With HSE06, we obtain for a (010) slab of Cd$_4$S$_3$Te (space group Cm) (slab thickness = 4.2 Å) a theoretical smallest direct gap of 3.227 eV.
Calculations on a (11-20) slab of Ti$_2$CAs (space group R-3m) (slab thickness = 4.8 Å) with LDA yield a density of states N(E) averaged over approximately E$_F$ ± 0.2 eV of 0.586 states/eV per atom.
Calculations on a (010)-cut slab of Mg$_2$NiGa$_3$ (~8 Å thick, indexed on the ordered crystal's axes, outermost Mg replaced by Cd) with PBEsol yield an average nearest-neighbor distance of 2.572 Å, a separation of the outermost nuclei along the surface normal of 7.354 Å and a nearest-neighbour distance from a substitution site to the rest of the slab of 3.045 Å.
With LDA, we obtain for a neutral B vacancy (site 2 of 2) in Ga$_2$BP$_3$ (space group P3m1) (48-atom cell, chemical potentials of the pure elements) (remark: doubtful: it includes the strain energy of another functional's geometry) an E$_f$ of 1.51 eV.
Calculations on the (010) surface of MgCdSSe (space group Pmc21) (7.2 Å film) with r2SCAN+D4 yield an ionisation energy of 6.39 eV.
With PET-OMat-S (machine-learned potential), we obtain for Cs$_4$CrS$_4$ (space group I-42m) a heat of formation of -1.03 eV/atom.
With HSE06, we obtain for a (010) slab of Sc$_2$AgGa$_2$ (space group C2/m) (slab thickness = 6.3 Å) a density of states N(E) averaged over approximately E$_F$ ± 0.2 eV of 0.665 states/eV per atom.
Calculations on a (101) slab of Ti$_4$CoSn (space group P4/mcc) (slab thickness = 4.0 Å) with PBEsol yield a density of states N(E) averaged over approximately E$_F$ ± 0.2 eV of 1.487 states/eV per atom.
With HSE06, we obtain for an As atom occupying a Sb lattice site in Hf$_5$Ga$_2$Sb (space group Fmmm) (site fraction 1/4) a ΔE$_{sub}$ of -0.46 eV.
With LDA, we obtain for a Te atom occupying a Zn lattice site in chalcopyrite zinc germanium arsenide (site fraction 1/8) a theoretical occupied-unoccupied gap of 0.136 eV.
Calculations on a (001) slab of Sc$_5$Co$_2$ (space group C2/c) (slab thickness = 15.8 Å) with SOGGA yield an electron work function of 3.39 eV.
With r2SCAN, we obtain for YScRuAg (space group P4mm) a lattice constant a of 3.335 Å and a cell length c of 7.155 Å.